Q: What does DFT (r2SCAN) give for monoclinic CuIrBa2S4O2 [No. 12] (remark: doubtful: it includes the strain energy of another functional's geometry)?
A: The alloy formation enthalpy from the I4/m parent compounds Ba2IrCuO6 and Ba2IrCuS6 is 65.10 meV/atom.